glassy Al0.8Sc0.12La0.08O1.5
functional: r²SCAN+rVV10
remark: a learned potential made the glass
mass density (ρ): 3.480 g/cm^3
E-modulus: 127.524 GPa
cation coordination number (mean): 4.762
average bond length d_avg: 1.922 Å
formation energy per atom: -3.339 eV/atom

glassy Al0.49Si0.32P0.19O1.85
functional: r²SCAN+rVV10
remark: a learned potential made the glass
harmonic vibrational heat capacity per unit mass at 500 K: 0.981 J/(g K)
harmonic vibrational heat capacity per unit mass at 600 K: 1.04 J/(g K)

amorphous Sb57Te28Se15
functional: r²SCAN with HSE06's shift
remark: a learned potential made the glass; this method failed a lab check: Tauc gap, between like materials
calculated Tauc band gap: 0.404 eV

glassy In0.38Ga0.35Sn0.27O1.64
functional: r²SCAN+rVV10
remark: a learned potential made the glass; this method failed its lab check; its conductivities tend to be low
Allen–Feldman κ at 600 K: 0.920 W/mK